Computed values

We ran DFT-r2SCAN on Cu4In3Sb (space group Cmmm, No. 65) and found that its average volume per atom is 19.3 Å³ per atom.

We ran BEEF-vdW on MnP-type PdGe (space group Pnma, No. 62) ((001) in-plane biaxial strain of -2.4%) and found that its theoretical band gap E_g is 0.00 eV.

We ran SCAN+rVV10 on SrCdYTaO6 (space group F-43m, No. 216) and found that its average volume per atom is 13.8 Å³ per atom.

We ran PBEsol+DMFT on PtMoO4 (space group P-1, No. 2) and found that its largest long-lived d-shell local moment in the paramagnetic state is 0.274 μB, its maximum equal-time d-shell moment is 1.627 μB and its quasiparticle mass enhancement 1/Z is 1.262.

When TaNbRu3 (space group Cmcm, No. 63) is calculated with DFT-r2SCAN, the E_form is -0.24 eV per atom.

When IrPd2Ge4 (space group P-1) (-1% uniaxial strain along [001]) is calculated with DFT-r2SCAN, the average volume per atom is 16.7 Å³ per atom.

We ran MACE-MPA-0 (machine-learned potential) on Zr3S4Te2 (space group P3m1, No. 156) (remark: doubtful: it includes the strain energy of another functional's geometry) and found that its E_form is -1.31 eV per atom.

We ran SOGGA11 on Rb4F3Br (space group Pmmm, No. 47) (using the Cs4F3Br cell parameters) (remark: doubtful) and found that its harmonic average of the effective mass of holes over crystal directions is 8.439 mₑ.